SnIn$_{2}$C (P6$_{3}$/mmc, hexagonal); BEEF-vdW; theoretical band gap: 0.00 eV
SnCoIrMn (F-43m, cubic), +2% uniaxial deformation along [110]; DFT-PBEsol; theoretical band gap: 0.00 eV
SnSe (P21/m); r2SCAN+rVV10; theoretical band gap: 0.42 eV [observed: SnSe (Pnma): band gap = 0.9 eV (indirect)]
KGdTe2 (R-3m); DFT-PBEsol; theoretical band gap: 0.71 eV
Zr4N5 (I4/m), +1.6% biaxial strain in the (001) plane; MS0; theoretical band gap: 0.00 eV
WCl$_{6}$ (P-31m, trigonal); DFT-r2SCAN; theoretical band gap: 1.68 eV
Al$_{5}$Co$_{2}$Ta (I4/mmm, tetragonal), at 1.5 GPa; r2SCAN+rVV10; theoretical band gap: 0.00 eV
SnS$_{2}$ (R-3m, rhombohedral); HSE06+D3(BJ); theoretical band gap: 2.28 eV [observed: SnS2 (P-3m1): band gap = 2.28 eV (single crystal, 300 K, indirect, XPS and IPES)]
SrP (P6$_{3}$/mmc, hexagonal), atoms initially in the NiAs-type arrangement; WC; theoretical band gap: 0.00 eV
MoN (P6$_{3}$/mmc, hexagonal), applied [0001]–[11-20] shear of +3%; HSE12; theoretical band gap: 0.00 eV [observed: unstrained MoN (hexagonal, ordered, P63mc): band gap = 0 eV (a metal, no gap)]
Mn5Pt (P-62m), on the lattice of Mn5Ni; OFR2; theoretical band gap: 0.00 eV
HfCdCu$_{2}$Se$_{4}$ (P1, triclinic); DFT-r2SCAN; theoretical band gap: 0.33 eV
SnTi$_{4}$S$_{10}$ (C2/m, monoclinic), fixed Hf$_{4}$SnS$_{10}$ cell; HSE06+D3(BJ); theoretical band gap: 1.17 eV
Cr$_{4}$V$_{3}$ (R-3, rhombohedral), +0.5% uniaxial deformation along [0001]; DFT-PBEsol; theoretical band gap: 0.00 eV
RbBrF$_{2}$ (R-3m, rhombohedral); DFT-PBEsol; theoretical band gap: 2.82 eV
Pt$_{4}$FePd$_{3}$ (P4/mmm, tetragonal); DFT-HSE06; theoretical band gap: 0.00 eV
Al3BN4 (P-6m2); DFT (LDA); theoretical band gap: 2.32 eV
AgCu$_{2}$AsSeS$_{3}$ (Cm, monoclinic); HSEsol; theoretical band gap: 0.77 eV
PbGe3SSe3 (Cm), -2.25% uniaxial strain along [010], other dimensions held; DFT-HSE06; theoretical band gap: 0.56 eV
AgCuAl2Se4 (Amm2); B3LYP; theoretical band gap: 2.16 eV
BiCuAg (I4/mmm, tetragonal), +2.4% [100] uniaxial strain, lateral dimensions fixed; DFT-HSE06; theoretical band gap: 0.00 eV
TaLaN$_{2}$O (P2$_{1}$/c, monoclinic); DFT-HSE06; theoretical band gap: 2.31 eV [observed: TaLaN2O (perovskite): optical gap = 2.0 eV (powder, from absorption onset wavelength, diffuse reflectance)]
Ir3PtCu (R3m), at 2.5 GPa; DFT-PBEsol; theoretical band gap: 0.00 eV
Au$_{3}$K$_{2}$FrSb$_{2}$ (R-3m, rhombohedral); DFT-HSE06; theoretical band gap: 1.44 eV
CrV2ZnN (P4/mmm); DFT-PBEsol; theoretical band gap: 0.00 eV
CuPdPTe$_{2}$ (Cmc2$_{1}$, orthorhombic); DFT-PBEsol; theoretical band gap: 0.00 eV
Zn$_{3}$Ni$_{4}$Fe (P4/mmm, tetragonal); BEEF-vdW; theoretical band gap: 0.00 eV
C$_{4}$H$_{5}$BrIN$_{3}$ (P-1, triclinic); HSE06+D3; theoretical band gap: 3.03 eV
HfPb$_{2}$O$_{4}$ (I4/mmm, tetragonal), fixed Ba$_{2}$HfO$_{4}$ cell; DFT-HSE06; theoretical band gap: 2.74 eV
VTiN$_{2}$ (C2/m, monoclinic), +1.5% [001] uniaxial strain, lateral dimensions fixed; DFT-PBEsol; theoretical band gap: 0.00 eV
Rh$_{3}$Cr (Pm-3m, cubic), ferromagnetic alignment; PBEsol+SOC; theoretical band gap: 0.00 eV
Ba2SbTaO6 (C2/m); DFT-HSE06; theoretical band gap: 2.65 eV